Simulation summary

Compound, Space group, Case, Theory, Remark, Result, expt.
CsHgSbSe3, "Cmc21, no. 36", (001)-oriented surface, r²SCAN, may be polar, surface formation energy 0.5 J m⁻², -
orthorhombic KSCN, -, (102)-oriented surface, r²SCAN+rVV10, -, surface formation energy 0.3 J m⁻², -
K8Li31Al8O32, P1, -, r²SCAN, -, bulk modulus B 64 GPa, -
Pt7Sn, "Fm-3m, no. 225", (111)-oriented surface, r²SCAN, -, surface formation energy 1.5 J m⁻², -
cubic perovskite SrSnO3, -, -, r²SCAN+rVV10, -, density ρ 6.35 g/cc; E_compound − E_competing phases 37 meV/atom; cohesive energy 5.29 eV atom⁻¹, "SrSnO3 (orthorhombic, Pnma): density = 6.56 g/cm³ (powder, X-ray density)"
LaRhSi3, I4mm, -, r²SCAN, -, density ρ 6.01 g/cc; E_compound − E_competing phases -58 meV/atom; cohesive energy 5.54 eV atom⁻¹; electronic density of states at the Fermi level N(EF) 0.36 per eV per atom, -
Y2GeI2, "R-3m, no. 166", -, QSGW, -, calculated energy band gap 0.8 eV, -
VCr3Ga2C2, "P3m1, no. 156", -, r²SCAN, -, enthalpy of formation -0.2 eV atom⁻¹, -
Mg3CdS4, "P-43m, no. 215", -, r²SCAN+rVV10, -, enthalpy of formation -1.4 eV atom⁻¹, -
TiAuAl2, "P4/mmm, no. 123", (111)-oriented surface, r²SCAN+rVV10, -, surface formation energy 1.9 J m⁻², -
Zn4V2O9, "P21, no. 4", substitutional nitrogen on the oxygen site (N_{O}), "the study of a defect (r²SCAN, along one configuration coordinate)", -, defect electron-phonon coupling strength (Huang-Rhys S) 13.7; acceptor emission bandwidth at RT 0.692 eV, -
Cu2MoO4, "Fddd, no. 70", -, HSE06, -, calculated minimum direct energy gap 2.55 eV; calculated Eg^SOC 2.53 eV, -